First-principles data

crystal & system & theory & remark & quadrupole coupling C_Q of ¹⁷O [MHz] \\
\hline
low-density a-InGaZnO4 (ρ = 4.75 g/cm³) & O atom (bonded to 1 In, 2 Ga and 1 Zn; to 2 Ga and 1 Zn without the defect; 3.69 Å from the defect) at an O vacancy holding one H (charge -1; as H on metal; the missing O was bonded to 1 Ga and 3 Zn; nearest metals Ga at 1.7 Å, Zn at 1.8 Å, Zn at 2.1 Å, Ga at 3.7 Å and In at 3.7 Å) & HSE06 on r2SCAN geometries & such values missed their lab check; a learned potential made the glass; it may ionize in a larger cell; metals trap two of the electrons, and in HSE06 such forms are almost never as stable as charge +1 & -3.60 \\